Computed values

## AcFBrI in R3m, sheet, 2 layers
HSE06+D3(BJ) results
remark: doubtful
electron affinity (EA): 2.72 eV

## GaAl$_2$B$_2$As$_5$ in R3m, no. 160, (11$\bar{2}$0) face, 3.8 Å thick film
DFT-PBEsol results
electron affinity (EA): 4.34 eV

## In$_6$TeS$_2$Se$_3$ in Cm, no. 8, 2D sheet, 2 layers thick
DFT (LDA) results
remark: doubtful
electron affinity (EA): 4.57 eV

## LaNbO4 in P2/c, (010) surface, 17.0 Å film
HSEsol+SOC results
electron affinity (EA): 2.92 eV

## Zr$_2$Se$_3$Te in Cm, no. 8, 2D sheet, 2 layers thick
HSE06+D3 results
electron affinity (EA): 5.00 eV

## SrPb$_2$O$_2$Cl$_2$ in C2/m, no. 12, 2D sheet, 3 layers thick
DFT-HSE06 results
electron affinity (EA): 3.00 eV

## LaSO in Cmce, no. 64, (110) face, 10.7 Å thick film
DFT-PBEsol results
electron affinity (EA): 1.83 eV

## CaZnO$_2$ in P3$_1$21, no. 152, (10$\bar{1}$0) face, 11.0 Å thick film
PBEsol+D3(BJ) results
electron affinity (EA): 2.21 eV

## BiNbO$_4$ in C2/c, no. 15, (010) face, 5.6 Å thick film
DFT-HSE06 results
electron affinity (EA): 4.40 eV

## Sc$_2$O$_2$ClBr, tellurium dopant on a bromine site in a sheet, 1/4 substitution
r2SCAN+D3(BJ) results
remark: doubtful
electron affinity (EA): 6.01 eV

## YAlCO in P63mc, (11-20) surface, 8.6 Å film
DFT (LDA) results
electron affinity (EA): 2.52 eV

## Pb4SnS5 in I4/m, (110) surface, 19.7 Å film
DFT (LDA) results
electron affinity (EA): 3.97 eV

## YScIn2N4 in P4mm, (110) surface, 7.0 Å film
DFT (LDA) results
electron affinity (EA): 3.57 eV

## InGeO3 in P-31m, (10-10) surface, 18.5 Å film
DFT-r2SCAN results
electron affinity (EA): 4.05 eV

## Ga$_4$AlAsSb$_4$ in Cm, no. 8, (010) face, 8.5 Å thick film
DFT-HSE06 results
electron affinity (EA): 3.78 eV

## SnZrBr6 in R-3, (11-20) surface, 10.2 Å film
rMS-RPBEl results
electron affinity (EA): 4.36 eV

## H$_3$OBr in R3m, no. 160, 2D sheet, 2 layers thick
r2SCAN+rVV10 results
remark: doubtful
electron affinity (EA): 2.70 eV

## CdZn2STe2 in I-4m2, (100) surface, 8.4 Å film
r2SCAN+D3(BJ)-ATM results
electron affinity (EA): 3.75 eV

## LaAuO$_3$ in P2$_1$/m, no. 11, (100) face, 3.8 Å thick film
DFT-HSE06 results
electron affinity (EA): 1.72 eV

## Pb2Bi2S5 in P-3m1, sheet, 1 layer
HSE12 results
electron affinity (EA): 5.09 eV

## AlB2As3 in I-4m2, (100) surface, 3.5 Å film
TASK results
electron affinity (EA): 3.54 eV

## KTlO in C2/m, no. 12, (010) face, 7.2 Å thick film
DFT-PBEsol results
electron affinity (EA): 2.27 eV

## LaAs$_2$ in P2$_1$/c, no. 14, (001) face, 20.3 Å thick film
MS-B86bl results
electron affinity (EA): 3.12 eV

## CuHg2InSe4 in Cm, (010) surface, 4.2 Å film
DFT-HSE06 results
electron affinity (EA): 3.71 eV

## Ga6Te5Se in Cm, sheet, 2 layers
PBEsol+D3(BJ) results
remark: doubtful
electron affinity (EA): 3.49 eV

## Li6NCl3 in P-3m1, (11-20) surface, 3.6 Å film
DFT-HSE06 results
electron affinity (EA): 1.71 eV

## PbSn$_2$Se$_2$Te in P3m1, no. 156, (11$\bar{2}$0) face, 8.6 Å thick film
DFT-PBEsol results
electron affinity (EA): 3.88 eV

## TiCl2, sheet
HISS results
electron affinity (EA): 3.12 eV

## Ag$_2$AlF$_5$ in Immm, no. 71, (010) face, 14.0 Å thick film
DFT-PBEsol results
electron affinity (EA): 5.90 eV

## MgZn2O3 in P-3m1, (10-10) surface, 5.2 Å film
DFT-PBEsol results
electron affinity (EA): 4.73 eV

## SrMgSn in Pnma, (010) surface, 4.9 Å film
DFT-PBEsol results
electron affinity (EA): 2.10 eV

## Al$_5$P$_3$As$_2$, thin (010)-oriented layer, roughly 8 Å in thickness, a {110} face of the cubic parent, outermost arsenic substituted with antimony
DFT-r2SCAN results
electron affinity (EA): 4.20 eV